Ti₂AlN (R3m) | r²SCAN+SOC | D(E) averaged from about 0.4 eV below to about 0.4 eV above EF 0.429 states/eV per atom
Pd₂SnTe₃Se₃ (Cm), neutral V_Te (5-fold site), supercell of 27 atoms | MS-B86bl | D(E) averaged from about 0.4 eV below to about 0.4 eV above EF 0.461 states/eV per atom
SrPb₃Sb₂O (Imm2) | TM | mean atomic volume 28 Å³ per atom
ordered Sn₀.₂₅Ge₀.₃₇₅Si₀.₃₇₅ (Amm2), Al_Sn, 1 out of 8 | optB88-vdW (remark: doubtful: it includes the strain energy of another functional's geometry) | energy of substitution -0.2 eV
Ca3AuIn3SiGe (P-6) | optB86b-vdW | D(E) averaged from about 0.4 eV below to about 0.4 eV above EF 0.242 states/eV per atom
KAg2VO4 (I-42m), (100) surface, 8.7 Å film | DFT (r2SCAN) | ionization potential (IP) 5.4 eV
Pb₃SnSe₂Te₂ (P1) | hybrid DFT (HSE06) | theoretical maximum gap around the Fermi energy 0.646 eV | theoretical occupied-unoccupied gap 0.646 eV
WMo3P6As2 (Cm), Si substituting for P (site 2 of 6), 1 in 18 | DFT (r2SCAN) | D(E) averaged from about 0.4 eV below to about 0.4 eV above EF 0.204 states/eV per atom
Mo₃Te₄ (R3̄), Cr_Mo, 1 out of 12 | DFT (PBEsol) | energy of substitution 0.3 eV
CaLaFe2O6 (Pmn21), Sc substituting for La, 1 in 4 | PBEsol+DMFT | largest persistent d-electron local moment in the paramagnet 4.229 μ_B | maximum short-time (τ = 0) d-shell moment 4.324 μ_B
CrBO4 (I-4) | hybrid DFT (HSE06) | magnetic moment per atom 0.2 μ_B/atom
CmAs, (001) film, thickness ca. 12 Å, Cm → Y substitution at the outermost Cm positions | DFT (r2SCAN) | magnetic moment per atom 1.7 μ_B/atom
Sc10Ag8TlCd (I4/mmm) | DFT (r2SCAN) | formation energy from the elements -0.3 eV atom⁻¹
ordered Hf₀.₅Zr₀.₅WC₂ (C2/m), (010) facet, 7.9 Å thin film | HSE12s | theoretical E_gap 0.0 eV
Hf4AuC2P (P-6m2), (11-20) surface, 6.6 Å film | DFT (PBEsol) | D(E) averaged from about 0.2 eV below to about 0.2 eV above EF 0.513 states/eV per atom
Ta₂Nb₄MoC₇ (R3̄m) | MACE-MPA-0 (machine-learned potential) | elastic modulus C44 218.0 GPa | VRH Poisson's ratio 0.279